r2SCAN+rVV10 predicts that AlBN$_{2}$ in R3m has a calculated smallest direct gap of 4.462 eV.

GGA-PBE predicts that MgLi in P$\bar{6}$m2 ((10$\bar{1}$0) plane strained biaxially by -1.5%) has a lattice constant c of 4.990 Å, a density of 1.244 g/cm³, a mean distance to the nearest neighbour of 3.054 Å, a shortest distance from Li to its first shell of neighbours of 3.054 Å, a longest distance from Li to its first shell of neighbours of 3.126 Å and a strain normal to the (10-10) plane of 1.016 %.